First-principles data

NaNi2Al2Ge2SbO12 in R3, No. 146 by r2SCAN+U -> atomic volume 9.7 Å³ per atom
La2Nb2C3 in P21/m, No. 11 by r2SCAN meta-GGA -> atomic volume 18.6 Å³ per atom